Computed values

Lu2Cu2S2TeSe in #8 | HSE06 | volume 22.9 Å^3/atom
Ga2AlB2P5 in #8, on the lattice of Ga2AlB2As5 | HSE06 | theoretical energy band gap 1.61 eV
Cs4AuCuAs2 in #12, at 4 GPa | GGA-PBEsol (remark: doubtful) | ⟨ε∞⟩ 9.148 | static refractive index n(0) averaged over directions 3.025
Sr2YAlAg2Se6 in #8 | r²SCAN (remark: doubtful) | harmonic average of the effective mass of holes over crystal directions 0.396 m_e
Hf2SbAsBi2 in #99 | optB88-vdW | volume 26.1 Å^3/atom
MgGa5 in #155 | LDA | density of states within about 0.2 eV of the Fermi energy 0.348 states/eV per atom
InGaAlAs3 in #156, +3% uniaxial strain along [0001], other dimensions held | PBEsol+D3(BJ) | strain energy Es 8.710 meV/atom | uniaxial normal stress (compression negative) 3.900 GPa
WHfVO6 in #149 | HSE06 (remark: not the ground state) | net magnetic moment μ 0.33 μB/atom
SrCu2O2 in I41/amd, +2% uniaxial strain along [001] | r2SCAN+D4 | total (electronic + ionic) dielectric constant 12.6
MgY2SiO6 in #87 | GGA-PBEsol | theoretical energy band gap 3.62 eV
Mg4HfSnO8 in #216 | HSE06 | theoretical minimum direct band gap 4.396 eV
YPb2 in Cmcm, +1.5% biaxial strain in the (100) plane | r2SCAN+SOC | strain energy Es 2.885 meV/atom | mean in-plane stress σ∥ (positive = tensile) 1.140 GPa
WCrN in #129 | MACE-MPA-0 (machine-learned potential) | lowest zone-center optical phonon frequency (negative if imaginary) 54.74 cm⁻¹
ZrNbAl4 in #191 | SCAN | ΔHf -0.35 eV/atom
Au2Sb in #225 | OFR2 | theoretical energy band gap 0.00 eV
AgVF6 in #12, +2% uniaxial strain along [010], other dimensions held | GGA-PBEsol | average nearest-neighbor distance 1.860 Å | shortest F–neighbor distance in the first coordination shell 1.790 Å | maximum distance from F to its first-shell neighbors 1.795 Å